DFT results

bare Ge(100) in the p(2×2) buckled-dimer reconstruction, N atom (in C6H18N3Sn; bonded to 2 C and Sn, and to Ge of the surface; one of 2 alike) of reacted Sn(NMe2)4 (split into C6H18N3Sn (on Ge) and C2H6N (on Ge)), at a coverage of 0.78/nm² / r2SCAN+rVV10 (remark: other products may be lower) / shortest bond length N-C 1.47 Å / longest bond length N-C 1.48 Å / bond length N-Sn 2.35 Å / bond length N-Ge (to the surface) 1.99 Å / height above the adsorbate-free surface's top heavy atom 1.3 Å
adsorbate-free β-Si3N4(0001), N atom (bonded to 2 C and Si, and to Si of the surface; one of 2 alike) of intact adsorbed SiMe2(NMe2)2, at a coverage of 0.67/nm² / r2SCAN+rVV10 (remark: the surface is metastable, as it has a lower form; at best metastable, as a reacted form is lower) / shortest bond length N-C 1.50 Å / longest bond length N-C 1.51 Å / bond length N-Si 1.91 Å / bond length N-Si (to the surface) 1.92 Å / height above the adsorbate-free surface's top heavy atom 1.5 Å
hydroxylated monoclinic HfO2(-111), with 2.3 terminal OH and 2.3 bridging OH per nm², N atom (in C12H29N3Ta; bonded to 2 C and Ta, and to Hf of the surface) of the adsorbed product of the step O-H* + Ta(NtBu)(NEt2)3 → O-Ta(NtBu)(NEt2)2* + HNEt2, coverage 0.76 per nm² / r2SCAN+rVV10 (remark: the product may have lower forms) / shortest bond length N-C 1.48 Å / longest bond length N-C 1.49 Å / bond length N-Ta 2.09 Å / bond length N-Hf (to the surface) 2.66 Å / height above the adsorbate-free surface's top heavy atom 0.8 Å